{"compound": "amorphous SiO2 with 4.1 OH per nm²", "system": "etch step (*O)3SiF + PF3(g) → (*O)2SiF2 + *OPF2 (PF3 breaking the Si-O back bond), at the Si that starts bonded to F at 1.58, O at 1.60, O at 1.61 and O at 1.63 Å, whose 1.63 Å bond breaks, 1.45 nm² cell", "method": "rev-vdW-DF2//r²SCAN+rVV10", "remark": "r2SCAN+rVV10 missed its lab check on barriers; one patch of a glass that a learned potential made; one site of one small amorphous model; the reference surface relaxed to a lower form; the surface is metastable, as it has a lower form", "activation barrier (from the adsorbed state) [eV]": 1.86, "transition-state energy (relative to the separated reactants) [eV]": 1.49, "reverse barrier [eV]": 2.68, "overall barrier (largest rise from any state to a later one) [eV]": 1.86}
{"compound": "(111) surface of silicon with one H atop every top-layer Si atom", "system": "etch step (*Si)3SiF + F(g) → (*Si)2SiF2 + *Si• (F• breaking the Si-Si back bond), 1.15 nm² surface cell", "method": "r²SCAN+rVV10", "remark": "this method missed its lab check on barriers; a barrierless path may exist; its electronic state is in doubt; semilocal DFT tends to lower or remove radicals' barriers; the etchant has already bound at the start; the saddle may be that of another motion", "activation barrier (from the start of the path) [eV]": 0.52, "transition-state energy (relative to the separated reactants) [eV]": -2.70}